Simulation summary

Crystal & Space group & System & Theory & Remark & Result \\
\hline
Pb$_4$Sr$_4$SiGe$_3$ & Pm, #6 & - & GGA-PBEsol & - & volume 28.4 Å³ per atom \\
Zn$_2$Ag$_5$Mg & I4/mcm, #140 & neutral zinc monovacancy, 32-atom cell & r2SCAN+SOC & - & density of states within about 0.4 eV of the Fermi level 0.268 states/eV per atom \\
Ti6CBi2 & I4/mmm & - & GGA-PBEsol & - & energy of formation -0.35 eV per atom \\
Fe$_2$VSc & P4/mmm, #123 & (110) surface, 10.3 Å film & r2SCAN+rVV10 & doubtful: it includes the strain energy of another functional's geometry & surface energy 2.56 J/m² \\
CoRuBaO$_5$ & C2/c, #15 & neutral oxygen monovacancy (site 1 of 3), 32-atom cell, from the pure elements & HSE & doubtful: it includes the strain energy of another functional's geometry & defect formation energy 1.88 eV \\
AgAu$_2$Pd$_6$ & C2/m, #12 & neutral gold monovacancy, 36-atom cell, from the pure elements & PET-OMat-S (machine-learned potential) & - & defect formation energy 1.49 eV \\
SrBa$_3$ & P$\bar{6}$m2, #187 & (11$\bar{2}$0) surface, 8.6 Å film & GGA-PBEsol & doubtful & density of states within about 0.2 eV of the Fermi level 1.499 states/eV per atom \\
TaFeBa$_2$O$_6$ & P4/mmm, #123 & neutral antisite iron on the barium sublattice, 30-atom cell & r²SCAN & not the ground state & density of states within about 0.4 eV of the Fermi level 0.166 states/eV per atom; spin polarisation near the Fermi level -76.58 %; net spin moment of the cell 18.81 μB; largest spin moment on one atom 4.021 μB \\